Computed values

Au3Ag7Zn in P3, neutral Ag vacancy (next to 7 Ag, 2 Au and 2 Zn), 33-atom cell
functional: r2SCAN+SOC
DOS within ~0.4 eV of E<sub>F</sub>: 0.254 states/eV per atom

ordered HfTa<sub>0.5</sub>Nb<sub>1.5</sub>N<sub>3</sub> in P3m1, neutral hafnium-site vacancy (VHf) (site 1 of 2), 48-atom cell
functional: GGA-PBEsol
DOS within ~0.4 eV of E<sub>F</sub>: 0.283 states/eV per atom

BaMg<sub>2</sub>LaCo in P4/mmm, neutral cobalt-site vacancy (VCo), 30-atom cell
functional: r²SCAN
DOS within ~0.4 eV of E<sub>F</sub>: 0.690 states/eV per atom

Ti<sub>4</sub>Rh<sub>2</sub>Pt<sub>2</sub>Cu<sub>3</sub>AgAl<sub>4</sub> in I-42m
functional: HSE
DOS within ~0.4 eV of E<sub>F</sub>: 0.438 states/eV per atom
energy relative to the composition-weighted average of Ti<sub>2</sub>RhPtCu<sub>2</sub>Al<sub>2</sub> and Ti<sub>2</sub>RhPtAg<sub>2</sub>Al<sub>2</sub> in their P-4m2 forms: 5.589 meV/atom

Co<sub>2</sub>B in I4/mcm, gold incorporated on the cobalt sublattice (AuCo), 1 in 16
functional: HSE
remark: doubtful: the cell isn't fully relaxed
DOS within ~0.4 eV of E<sub>F</sub>: 0.186 states/eV per atom
spin polarization ratio near the Fermi energy: 13.66 %
net magnetic moment of the simulation cell (spin only): 21.95 Bohr magnetons
largest local magnetic moment (spin contribution): 1.918 Bohr magnetons

LaY<sub>4</sub>Ag in P4/mmm
functional: r²SCAN
DOS within ~0.4 eV of E<sub>F</sub>: 1.405 states/eV per atom

La<sub>2</sub>CoPt<sub>3</sub>Ge<sub>4</sub> in C222, rhodium incorporated on the platinum sublattice (RhPt) (4-fold site), 1 in 9
functional: GGA-PBEsol
DOS within ~0.4 eV of E<sub>F</sub>: 0.556 states/eV per atom
spin polarization ratio near the Fermi energy: 1.30 %
net magnetic moment of the simulation cell (spin only): 2.936 Bohr magnetons
largest local magnetic moment (spin contribution): 0.947 Bohr magnetons

V<sub>15</sub>Pt in Pm-3m, neutral vanadium-site vacancy (v<sub>V</sub>) (site 1 of 4), 32-atom cell
functional: HSE
DOS within ~0.4 eV of E<sub>F</sub>: 0.832 states/eV per atom

Nb<sub>2</sub>Al in I4/mcm
functional: GGA-PBEsol
DOS within ~0.4 eV of E<sub>F</sub>: 0.725 states/eV per atom

NbV<sub>2</sub>Sn<sub>2</sub>S<sub>10</sub> in P-3m1, hafnium incorporated on the tin sublattice (Hf<sub>Sn</sub>), 1 in 6
functional: r2SCAN+D3(BJ)
DOS within ~0.4 eV of E<sub>F</sub>: 0.395 states/eV per atom
spin polarization ratio near the Fermi energy: 67.87 %
net magnetic moment of the simulation cell (spin only): 7.283 Bohr magnetons
largest local magnetic moment (spin contribution): 1.267 Bohr magnetons

Ba<sub>3</sub>Zn<sub>4</sub>Ga<sub>2</sub> in C2/m
functional: r²SCAN
DOS within ~0.4 eV of E<sub>F</sub>: 0.820 states/eV per atom

Ba<sub>2</sub>YPdO<sub>6</sub> in Fm-3m
functional: vdW-DF2
remark: doubtful: the average over energy may be far from the value at the Fermi level itself, and can even change the other way
DOS within ~0.4 eV of E<sub>F</sub>: 0.802 states/eV per atom